First-principles data

RPBE predicts that Ir3Ru/Ru(0001) at −1.2% strain, 160 °C, 10000 Pa (remark: counted from water less hydrogen) has a ΔE_O of 0.80 eV.